Computed values

At the DD-r2SCAN level, an As_Hf center in baddeleyite-type HfO2 (M_tot = 1 μ_B at q = -2, M_tot = 0 μ_B at q = -3) (remark: one charge is never the lowest (negative U); the same atoms are lower as another defect; such values missed their lab check) shows a reorganization energy in charge state -2, from the optimized geometry of charge state -3 of 1.30 eV, a Huang–Rhys factor in charge state -2, starting from the geometry of charge state -3 of 44, an effective phonon frequency ħΩ for charge state -2 in the -2/-3 configuration coordinate diagram of 25 meV, a reorganization energy in charge state -3, from the optimized geometry of charge state -2 of 1.27 eV, a Huang–Rhys factor in charge state -3, starting from the geometry of charge state -2 of 39 and an effective phonon frequency ħΩ for charge state -3 in the -2/-3 configuration coordinate diagram of 28 meV.